{"compound": "Co", "space_group": "Fm-3m", "system": "-3% uniaxial strain along [001]", "method": "EAM (force field)", "energy difference ΔE with respect to the unstrained lattice [meV atom⁻¹]": 4.614, "uniaxial stress (+ tensile, − compressive) [GPa]": -4.005}
{"compound": "tetragonal Sr3 Zn1", "space_group": "P4/mmm, No. 123", "system": "+3% biaxial strain in (001), no Poisson relaxation", "method": "PET-MAD-S 1.6 (machine-learned potential)", "energy difference ΔE with respect to the unstrained lattice [meV atom⁻¹]": 8.676, "mean in-plane stress σ∥ (positive = tensile) [GPa]": 1.025}
{"compound": "monoclinic Mo2 Nb1 W4", "space_group": "Cm, No. 8", "system": "+3% biaxial strain in (001), no Poisson relaxation", "method": "SevenNet-0 (machine-learned potential)", "energy difference ΔE with respect to the unstrained lattice [meV atom⁻¹]": 48.27, "mean in-plane stress σ∥ (positive = tensile) [GPa]": 14.51}
{"compound": "2H-Ge", "system": "+1.5% biaxial strain parallel to (11-20)", "method": "MS-PBEl", "remark": "doubtful: the result may have an error that comes from the set-up or the analysis", "energy difference ΔE with respect to the unstrained lattice [meV atom⁻¹]": 9.456}
{"compound": "SrCu3Ge4O12", "space_group": "Im-3", "system": "-1% biaxial strain in the (001) plane", "method": "PET-OMat-S (machine-learned potential)", "energy difference ΔE with respect to the unstrained lattice [meV atom⁻¹]": 2.465, "mean in-plane stress σ∥ (positive = tensile) [GPa]": -4.018}
{"compound": "orthorhombic In1 Sb1", "space_group": "Cmcm, No. 63", "system": "[010], [100] shear strain component = +3%", "method": "r2SCAN", "remark": "doubtful", "energy difference ΔE with respect to the unstrained lattice [meV atom⁻¹]": 1.818}
{"compound": "Ca3Mg2Au2P4", "space_group": "P-3m1", "system": "+2.4% shear strain between [0001] and [1-100]", "method": "GAM", "energy difference ΔE with respect to the unstrained lattice [meV atom⁻¹]": 1.079, "stress in shear [GPa]": 0.682}
{"compound": "monoclinic Al2 Ni1", "space_group": "C2/m, No. 12", "system": "+0.75% biaxial strain parallel to (100)", "method": "EAM (force field)", "energy difference ΔE with respect to the unstrained lattice [meV atom⁻¹]": 1.098, "mean in-plane stress σ∥ (positive = tensile) [GPa]": 1.731}
{"compound": "η-AuSn4", "space_group": "Ccce, No. 68", "system": "[100] axis strained uniaxially by +3.6%", "method": "PBEsol", "remark": "doubtful", "energy difference ΔE with respect to the unstrained lattice [meV atom⁻¹]": 5.743}
{"compound": "monoclinic Cu2GeS3", "system": "[001], [010] shear strain component = +3.38%", "method": "PBEsol", "energy difference ΔE with respect to the unstrained lattice [meV atom⁻¹]": 2.414, "stress in shear [GPa]": 1.274}
{"compound": "monoclinic Hf2 Ir1 O8 Ti1", "space_group": "C2/m, No. 12", "system": "-3% biaxial strain parallel to (001)", "method": "MACE-MPA-0 (machine-learned potential)", "energy difference ΔE with respect to the unstrained lattice [meV atom⁻¹]": 16.34, "mean in-plane stress σ∥ (positive = tensile) [GPa]": -7.206}
{"compound": "K2NiF4-type Ca2GeO4", "system": "-0.75% biaxial strain parallel to (100)", "method": "CHGNet 0.3.0 (machine-learned potential)", "energy difference ΔE with respect to the unstrained lattice [meV atom⁻¹]": 1.131, "mean in-plane stress σ∥ (positive = tensile) [GPa]": -2.039}
{"compound": "NiCuAl4", "space_group": "P3m1", "system": "-3% biaxial strain in the (10-10) plane, other dimensions held", "method": "EAM (force field)", "energy difference ΔE with respect to the unstrained lattice [meV atom⁻¹]": 15.71, "mean in-plane stress σ∥ (positive = tensile) [GPa]": -5.549}
{"compound": "cubic Al1 Fe3", "space_group": "Fm-3m, No. 225", "system": "[111] axis strained uniaxially by -3.6%", "method": "MEAM (force field)", "energy difference ΔE with respect to the unstrained lattice [meV atom⁻¹]": 13.90, "uniaxial stress (+ tensile, − compressive) [GPa]": -10.70}
{"compound": "orthorhombic ordered Sn0.5Ge0.5", "space_group": "Amm2, No. 38", "system": "[100] axis strained uniaxially by -1.5%", "method": "GFN1-xTB (tight binding)", "energy difference ΔE with respect to the unstrained lattice [meV atom⁻¹]": 1.660, "uniaxial stress (+ tensile, − compressive) [GPa]": -1.653}
{"compound": "rock salt TlCl", "space_group": "Fm-3m, No. 225", "system": "+1% biaxial strain parallel to (110)", "method": "GAM", "energy difference ΔE with respect to the unstrained lattice [meV atom⁻¹]": 0.343, "mean in-plane stress σ∥ (positive = tensile) [GPa]": 0.272}